SiF3(SbH2) + H2O2 reaction yielding SiF3(OSbH2) + H2O in water, 1 M undissociated species in pure water, implicit solvent only by ωB97M-V/SMD//B3LYP-D4 (remark: checked against only a few measurements) → ΔG of reaction (25 °C) -432.7 kJ mol⁻¹, electronic reaction energy -448.2 kJ mol⁻¹
aqueous reaction H15FSi10 (SMILES F[SiH]1[SiH]2[SiH2][SiH]3[SiH2][SiH]([SiH2]2)[SiH2][SiH]1[SiH2]3) + HOCl → HCl + H15FOSi10 (SMILES F[SiH]1O[SiH]2[SiH2][SiH]3[SiH2][SiH]([SiH2]2)[SiH2][SiH]1[SiH2]3), 1 M undissociated species in pure water, implicit solvent only by r²SCAN-D4/SMD//B3LYP-D4 (remark: checked against only a few measurements) → ΔG of reaction (25 °C) -408.0 kJ mol⁻¹
aqueous-phase reaction of H3PO4 with Sn(OH)3(OSiF3) to form SiF3(OP(O)(OH)2) and Sn(OH)4, 1 M undissociated species in pure water, implicit solvent only by r²SCAN-D4/SMD//B3LYP-D4 (remark: checked against only a few measurements) → ΔG of reaction (25 °C) 23.7 kJ mol⁻¹
HOCl + SiH4 reaction yielding HCl + SiH3(OH) in water, 1 M undissociated species in pure water, implicit solvent only by r²SCAN-D4/SMD//B3LYP-D4 (remark: checked against only a few measurements) → ΔG of reaction (25 °C) -326.4 kJ mol⁻¹
reaction between H2O and In(OH)2(NHInCl2(H2O))(H2O) in water yielding In(OH)2(NH2)(H2O) and InCl2(OH)(H2O), 1 M undissociated species in pure water, implicit solvent only by LC-ωPBE-D3(BJ)/SMD//B3LYP-D4 (remark: checked against only a few measurements) → ΔG of reaction (25 °C) 14.0 kJ mol⁻¹
the aqueous reaction HF + SiF3(CH2NH2) → CH3(NH2) + SiF4, undissociated molecules at 1 mol/L in pure water, no explicit solvent by r²SCAN-D4/SMD//B3LYP-D4 (remark: checked against only a few measurements; the continuum hydrates HF too weakly) → ΔG of reaction (25 °C) -124.6 kJ mol⁻¹
reaction between HF and Sc(OH)2(NHScCl2(H2O))(H2O) in water yielding Sc(OH)2(NH2)(H2O) and ScFCl2(H2O), 1 M undissociated species in pure water, implicit solvent only by ωB97M-V/SMD//B3LYP-D4 (remark: checked against only a few measurements; the continuum hydrates HF too weakly) → ΔG of reaction (25 °C) -101.9 kJ mol⁻¹, electronic reaction energy -87.7 kJ mol⁻¹
formation of W(O)2(OH)(NH2) and W(O)2Cl(OH) from HCl and W(O)2(OH)(NHW(O)2(OH)) in an aqueous medium, 1 M undissociated species in pure water, implicit solvent only by LC-ωPBE-D3(BJ)/SMD//B3LYP-D4 (remark: checked against only a few measurements) → ΔG of reaction (25 °C) -51.9 kJ mol⁻¹
SiH3(NH2) + H2O2 reaction yielding SiH2(OH)(NH2) + H2O in water, 1 M undissociated species in pure water, implicit solvent only by LC-ωPBE-D3(BJ)/SMD//B3LYP-D4 (remark: checked against only a few measurements) → ΔG of reaction (25 °C) -439.6 kJ mol⁻¹
H3PO4 + Si(OH)3(NHSiF3) → Si(OH)3(NH2) + SiF3(OP(O)(OH)2) in aqueous solution, 1 M undissociated species in pure water, implicit solvent only by PBE0-D3(BJ)/SMD//B3LYP-D4 (remark: checked against only a few measurements) → ΔG of reaction (25 °C) -5.9 kJ mol⁻¹
H2O2 + Ge(OH)(OGeOH) reaction yielding Ge(OH)(OOH) + Ge(OH)2 in water, 1 M undissociated species in pure water, implicit solvent only by LC-ωPBE-D3(BJ)/SMD//B3LYP-D4 (remark: checked against only a few measurements) → ΔG of reaction (25 °C) 7.0 kJ mol⁻¹
HF + Hf(OH)3(NHHfF3) reaction yielding HfF4 + Hf(OH)3(NH2) in water, 1 M undissociated species in pure water, implicit solvent only by r²SCAN-D4/SMD//B3LYP-D4 (remark: checked against only a few measurements; the continuum hydrates HF too weakly) → ΔG of reaction (25 °C) -101.2 kJ mol⁻¹
the aqueous reaction HF + H16GeO2Si9 (SMILES O[Si]1(O)[SiH]2[SiH2][SiH]3[SiH2][SiH]([SiH2]2)[SiH2][GeH]1[SiH2]3) → H17FGeO2Si9 (SMILES O[Si](O)(F)[SiH]1[SiH2][SiH]2[SiH2][GeH2][SiH2][SiH]([SiH2]2)[SiH2]1), undissociated molecules at 1 mol/L in pure water, no explicit solvent by ωB97M-V/C-PCM//B3LYP-D4 (remark: checked against only a few measurements) → ΔG of reaction (25 °C) -93.2 kJ mol⁻¹
aqueous reaction H3PO4 + Sc(OH)2(NHScCl2(H2O))(H2O) → ScCl2(OP(O)(OH)2)(H2O) + Sc(OH)2(NH2)(H2O), 1 M undissociated species in pure water, implicit solvent only by r²SCAN-D4/SMD//B3LYP-D4 (remark: checked against only a few measurements) → ΔG of reaction (25 °C) -75.3 kJ mol⁻¹
aqueous reaction [BF3(OSiH3)]⁻ + H2O → [BF3(OH)]⁻ + SiH3(OH), 1 M undissociated species in pure water, implicit solvent only by ωB97M-V/C-PCM//B3LYP-D4 (remark: checked against only a few measurements) → ΔG of reaction (25 °C) 5.2 kJ mol⁻¹
aqueous reaction H2O2 + H6O5Si3 (SMILES O[Si]1(O)O[SiH2]O[SiH2]O1) → Si(OH)2(OOH)(OSiH2OSiH2OH), 1 M undissociated species in pure water, implicit solvent only by r²SCAN-D4/SMD//B3LYP-D4 (remark: checked against only a few measurements) → ΔG of reaction (25 °C) 30.3 kJ mol⁻¹
the aqueous reaction H3PO4 + Si(OH)3(OGa(OH)2(H2O)) → P(O)(OH)2(OGa(OH)2(H2O)) + Si(OH)4, undissociated molecules at 1 mol/L in pure water, no explicit solvent by ωB97M-V/C-PCM//B3LYP-D4 (remark: checked against only a few measurements) → ΔG of reaction (25 °C) -23.8 kJ mol⁻¹
HF + SiF3(AsH2) reaction yielding SiF4 + AsH3 in water, 1 M undissociated species in pure water, implicit solvent only by DLPNO-CCSD(T)/CBS//B3LYP-D4 plus ωB97M-V/SMD solvation (remark: checked against only a few measurements; the continuum hydrates HF too weakly) → ΔG of reaction (25 °C) -96.9 kJ mol⁻¹
SiF(SiH3)3 + S(O)2(OH)(OOH) reaction yielding SiF(SiH3)2(OSiH3) + H2SO4 in water, 1 M undissociated species in pure water, implicit solvent only by ωB97M-V/SMD//B3LYP-D4 (remark: checked against only a few measurements) → ΔG of reaction (25 °C) -540.0 kJ mol⁻¹, electronic reaction energy -545.1 kJ mol⁻¹
the aqueous reaction H2O + AlCl2(NH2)(H2O) → NH3 + AlCl2(OH)(H2O), undissociated molecules at 1 mol/L in pure water, no explicit solvent by LC-ωPBE-D3(BJ)/SMD//B3LYP-D4 (remark: checked against only a few measurements) → ΔG of reaction (25 °C) 38.7 kJ mol⁻¹
H2O2 + SiF2(OH)(CH2SiH3) reaction yielding H2O + SiF2(OH)(OCH2SiH3) in water, 1 M undissociated species in pure water, implicit solvent only by r²SCAN-D4/SMD//B3LYP-D4 (remark: checked against only a few measurements) → ΔG of reaction (25 °C) -293.0 kJ mol⁻¹
NH2OH + Ge(GeH3)4 reaction yielding Ge(GeH3)3(ONH2) + GeH4 in water, 1 M undissociated species in pure water, implicit solvent only by ωB97M-V/SMD//B3LYP-D4 (remark: checked against only a few measurements) → ΔG of reaction (25 °C) 26.5 kJ mol⁻¹, electronic reaction energy 37.2 kJ mol⁻¹
H2O + SiF(OH)2(GeH3) reaction yielding SiF(OH)3 + GeH4 in water, 1 M undissociated species in pure water, implicit solvent only by ωB97M-V/C-PCM//B3LYP-D4 (remark: checked against only a few measurements) → ΔG of reaction (25 °C) -115.2 kJ mol⁻¹
SiF3(SiH2SiH3) + H2O2 reaction yielding SiF3(OSiH2SiH3) + H2O in water, 1 M undissociated species in pure water, implicit solvent only by ωB97M-V/SMD//B3LYP-D4 (remark: checked against only a few measurements) → ΔG of reaction (25 °C) -524.6 kJ mol⁻¹, electronic reaction energy -539.0 kJ mol⁻¹
aqueous reaction Si(CH3)2(OSiH3)(CH=CH2) + H2O → Si(OH)(CH3)2(CH=CH2) + SiH3(OH), 1 M undissociated species in pure water, implicit solvent only by r²SCAN-D4/SMD//B3LYP-D4 (remark: checked against only a few measurements) → ΔG of reaction (25 °C) 7.7 kJ mol⁻¹